Q: What does rev-vdW-DF2//PBE0-D3(BJ) give for the gas-phase reaction SiBr3CH3 → SiBr2CH3 + Br (remark: not checked against measurements)?
A: The enthalpy change for the reaction at 298 K is 367.2 kJ mol⁻¹.